When TaRu2Si in P4/mmm (on the lattice of WRu2Si) is calculated with rSCAN, the D(E) averaged from about 0.2 eV below to about 0.2 eV above E_F is 0.675 states/eV per atom and the average Fermi velocity is 5.049 10⁵ m/s.
When monoclinic Cd₃InGa₂P₃Se₃ in Cm is calculated with DFT (r2SCAN), the atomic volume is 25.0 Å^3/atom.